Calculated properties

The I_{P} defect in AlInP2 (P-4m2) was studied in HSE06, where its r_min(I–Al), charge state q = +2 equals 2.80 Å, its I dopant offset from the lattice site at q = +2 equals 0.02 Å, its r_min(I–Al), charge state q = 0 equals 2.78 Å and its I dopant offset from the lattice site at q = 0 equals 0.25 Å.